Simulation summary

crystal & symmetry & system & method & remark & energy ħω_pl of the lowest plasma resonance (highest-conductivity or mean polarisation) [eV] \\
\hline
rock-salt PaC & - & wavelength: 555, thickness: 200 & PBEsol, for the best-conducting or the mean polarisation & above a zero of ε1 at 1.87 eV that is too damped to count & 5.31 \\
Fe5CoGa2 & P-4m2, #115 & - & r²SCAN, for the best-conducting or the mean polarisation & above a zero of ε1 at 1.66 eV that is too damped to count & 16.44 \\
La4Te3S & R-3m, #166 & wavelength: 633, thickness: 10 & r²SCAN, for the best-conducting or the mean polarisation & above a zero of ε1 at 2.04 eV that is too damped to count & 11.03 \\
RbRhBi3 & I4mm, #107 & - & r²SCAN+rVV10, for the best-conducting or the mean polarisation & above a zero of ε1 at 1.34 eV that is too damped to count & 11.50 \\
PtAu2Sn4 & R-3m, #166 & - & r²SCAN+rVV10, for the best-conducting or the mean polarisation & - & 13.23 \\
Tm4B3C4 & P-1, #2 & - & r²SCAN, for the best-conducting or the mean polarisation & above a zero of ε1 at 1.61 eV that is too damped to count & 18.46 \\
TiTa6Mo5 & P4/mmm, #123 & - & r²SCAN+rVV10, for the best-conducting or the mean polarisation & above a zero of ε1 at 1.78 eV that is too damped to count & 14.81 \\
Fe4AlSi3 & P4/mmm, #123 & - & r²SCAN, for the best-conducting or the mean polarisation & - & 1.05 \\
Ca3Bi2O & Cmcm, #63 & - & r²SCAN+rVV10, for the best-conducting or the mean polarisation & - & 2.63 \\
SrRhO3 & Pnma, #62 & - & r²SCAN, for the best-conducting or the mean polarisation & - & 0.87 \\
ZrCo3B2 & P6/mmm, #191 & - & r²SCAN+rVV10, for the best-conducting or the mean polarisation & above a zero of ε1 at 2.21 eV that is too damped to count & 14.07 \\
Ca2Ag5 & Ibam, #72 & - & r²SCAN, for the best-conducting or the mean polarisation & above a zero of ε1 at 3.91 eV that is too damped to count & 9.09 \\
TaNiGe & Pnma, #62 & - & r²SCAN, for the best-conducting or the mean polarisation & above a zero of ε1 at 1.23 eV that is too damped to count & 20.81 \\
TiOF & Pmmn & - & r²SCAN, for the best-conducting or the mean polarisation & - & 2.71 \\
InSnSb & Pnma, #62 & - & r²SCAN+rVV10, for the best-conducting or the mean polarisation & - & 13.11 \\
Sm2Mo2C3 & C2/m & - & r²SCAN, for the best-conducting or the mean polarisation & above a zero of ε1 at 0.91 eV that is too damped to count & 13.38 \\